At the r2SCAN level, V_O near the a-SiO2/β-Ga2O3(010) interface (a-SiO2 side, 3.1 Å from interface 1, site with 2 Si nearest neighbors) (remark: one site in one model; shallow levels aren't counted; a nearby site is lower; a lower state of another sort isn't counted) shows a most stable charge state q with Fermi level at the valence-band maximum of β-Ga2O3 of 2 e and a most stable charge state q with Fermi level at the conduction-band minimum of β-Ga2O3 of 0.00 e.

At the HISS level, Ti on Ga's site near the interface of amorphous Al2O3 on β-Ga2O3(-201) (distance into β-Ga2O3 from interface 1: 2.3 Å) (remark: one site in one model; shallow levels aren't counted) shows a most stable charge state q with Fermi level at the valence-band maximum of β-Ga2O3 of 1 e and a most stable charge state q with Fermi level at the conduction-band minimum of β-Ga2O3 of 0.00 e.